ZnSi2O5 (Cmcm)
functional: r2SCAN
volume: 9.6 Å³/atom